DFT results

1. BaSi3O7 (P2_1/c): derived from the study of a defect (r2SCAN, against HSE06's band edges), and from the study of self-trapping (r2SCAN, with the carrier's self-interaction removed) ΔE for replacing h⁺ with H⁺ -1.43 eV
2. BaTa2O6 (Pbam): derived from the study of a defect (r2SCAN, against HSE06's band edges), and from the study of self-trapping (r2SCAN, with the carrier's self-interaction removed) ΔE for replacing h⁺ with H⁺ -1.58 eV
3. La3SbO7 (Cmcm): derived from the study of a defect (r2SCAN, against HSE06's band edges), and from the study of self-trapping (r2SCAN, with the carrier's self-interaction removed) ΔE for replacing h⁺ with H⁺ -1.29 eV
4. Mg2Sc2O5 (Cmcm): derived from the study of a defect (r2SCAN, against HSE06's band edges), and from the study of self-trapping (r2SCAN, with the carrier's self-interaction removed) ΔE for replacing h⁺ with H⁺ -1.31 eV
5. Hf3TiSi4O16 (P-4m2): derived from the study of a defect (r2SCAN, against HSE06's band edges), and from the study of self-trapping (r2SCAN, with the carrier's self-interaction removed) ΔE for replacing h⁺ with H⁺ -1.64 eV
6. BaTm2O4 (Pnma), hydrogen interstitial: derived from the study of a defect (r2SCAN, against HSE06's band edges), and from the study of self-trapping (r2SCAN, with the carrier's self-interaction removed) ΔE for replacing h⁺ with H⁺ -1.26 eV
7. AlWO4F (C2/c): derived from the study of a defect (r2SCAN, against HSE06's band edges), and from the study of self-trapping (r2SCAN, with the carrier's self-interaction removed) ΔE for replacing h⁺ with H⁺ -1.87 eV
8. scheelite-type BaWO4: derived from the study of a defect (r2SCAN, against HSE06's band edges), and from the study of self-trapping (r2SCAN, with the carrier's self-interaction removed) ΔE for replacing h⁺ with H⁺ -1.35 eV